PBEsol+DMFT on the frontier bands at 600 K, paramagnetic predicts that AlMoF6 (space group C2/m) (kelvin: 600) has a paramagnetic gap from DMFT on the frontier bands of 6.0 eV, a paramagnetic-state persistent on-site moment (one Cartesian component) from dynamical mean-field theory on the frontier bands of 3 Bohr magnetons and an instantaneous local magnetic moment along one axis from DMFT on the frontier bands of 2.99 Bohr magnetons.

r²SCAN+DMFT on the frontier bands at 600 K, paramagnetic gives SrCrTeO6 (space group C2, No. 5) (bands: r2scan, kelvin: 600) a paramagnetic gap from DMFT on the frontier bands of 3.1 eV and a paramagnetic-state persistent on-site moment (one Cartesian component) from dynamical mean-field theory on the frontier bands of 2 Bohr magnetons.

r²SCAN+DMFT on the frontier bands at 600 K, paramagnetic gives Cs2VCl6 (space group I4/mmm, No. 139) (bands: r2scan, kelvin: 600) a paramagnetic gap from DMFT on the frontier bands of 3.1 eV, a paramagnetic-state persistent on-site moment (one Cartesian component) from dynamical mean-field theory on the frontier bands of 1 Bohr magnetons and an instantaneous local magnetic moment along one axis from DMFT on the frontier bands of 1 Bohr magnetons.

r²SCAN+DMFT on the frontier bands at 600 K, paramagnetic predicts that ScCrF5 (space group C2/c, No. 15) (bands: r2scan, kelvin: 600) has a paramagnetic gap from DMFT on the frontier bands of 8.2 eV, a paramagnetic-state persistent on-site moment (one Cartesian component) from dynamical mean-field theory on the frontier bands of 4 Bohr magnetons and an instantaneous local magnetic moment along one axis from DMFT on the frontier bands of 4 Bohr magnetons.